Computed values

When amorphous hafnium silicate with an Ir$_3$Ni overlayer is calculated with r2SCAN meta-GGA (remark: a learned potential made the glass), the work function Φ of the detached electrode is 4.909 eV and the unrelaxed W$_{sep}$ is 1.069 J/m².
We ran r2SCAN meta-GGA on amorphous zirconia with a Ru$_3$Nb overlayer (remark: a learned potential made the glass) and found that its work function Φ of the detached electrode is 4.239 eV and its unrelaxed W$_{sep}$ is 2.511 J/m².
We ran r2SCAN meta-GGA on crystalline Be on amorphous ZrO2 with 7 O/nm² between them (remark: a learned potential made the glass) and found that its work function Φ of the detached electrode is 3.849 eV and its unrelaxed W$_{sep}$ is 3.743 J/m².
We ran r2SCAN meta-GGA on amorphous alumina with a crystalline NbTaN$_2$ overlayer, with 7 interfacial O atoms per nm² (remark: a learned potential made the glass) and found that its work function Φ of the detached electrode is 6.341 eV.
When amorphous alumina with a largely disordered PbPd overlayer, with 4.5 interfacial O atoms per nm² is calculated with r2SCAN meta-GGA (remark: a learned potential made the glass), the work function Φ of the detached electrode is 4.548 eV.
When amorphous hafnium oxide with a crystalline Mo$_3$W overlayer, with 7 interfacial O atoms per nm² is calculated with r2SCAN meta-GGA (remark: a learned potential made the glass), the work function Φ of the detached electrode is 5.623 eV and the unrelaxed W$_{sep}$ is 2.979 J/m².
We ran r2SCAN meta-GGA on amorphous hafnium oxide with a crystalline PdTc overlayer, with 4.5 interfacial O atoms per nm² (remark: a learned potential made the glass) and found that its work function Φ of the detached electrode is 5.828 eV and its unrelaxed W$_{sep}$ is 2.290 J/m².
When largely disordered Zr3Au on amorphous ZrO2 with 4.5 O/nm² between them is calculated with r2SCAN meta-GGA (remark: a learned potential made the glass), the work function Φ of the detached electrode is 3.826 eV.
When amorphous hafnium oxide with a largely disordered AlSc overlayer, with 2 interfacial O atoms per nm² is calculated with r2SCAN meta-GGA (remark: a learned potential made the glass), the work function Φ of the detached electrode is 3.285 eV and the unrelaxed W$_{sep}$ is 3.994 J/m².
We ran r2SCAN meta-GGA on amorphous zirconia with a Mo$_3$Ta overlayer (remark: a learned potential made the glass) and found that its work function Φ of the detached electrode is 4.119 eV and its unrelaxed W$_{sep}$ is 3.168 J/m².
We ran r2SCAN meta-GGA on amorphous zirconia with a crystalline Ti$_3$WN$_4$ overlayer, with 7 interfacial O atoms per nm² (remark: a learned potential made the glass) and found that its work function Φ of the detached electrode is 6.163 eV.
We ran r2SCAN meta-GGA on amorphous hafnium oxide with a tricopper silicide overlayer (remark: a learned potential made the glass) and found that its work function Φ of the detached electrode is 4.334 eV and its unrelaxed W$_{sep}$ is 1.147 J/m².
We ran r2SCAN meta-GGA on amorphous alumina with a Mo$_3$Al overlayer (remark: a learned potential made the glass) and found that its work function Φ of the detached electrode is 4.060 eV and its unrelaxed W$_{sep}$ is 1.828 J/m².
We ran r2SCAN meta-GGA on amorphous zirconia with an Ir$_3$Zr overlayer (remark: a learned potential made the glass) and found that its work function Φ of the detached electrode is 3.841 eV and its unrelaxed W$_{sep}$ is 3.227 J/m².
When amorphous hafnium silicate with a crystalline CuMo overlayer, with 2 interfacial O atoms per nm² is calculated with r2SCAN meta-GGA (remark: a learned potential made the glass), the work function Φ of the detached electrode is 4.552 eV and the unrelaxed W$_{sep}$ is 1.445 J/m².
When amorphous zirconia with a crystalline titanium nitride overlayer, with 2 interfacial O atoms per nm² is calculated with r2SCAN meta-GGA (remark: a learned potential made the glass), the work function Φ of the detached electrode is 4.645 eV and the unrelaxed W$_{sep}$ is 3.585 J/m².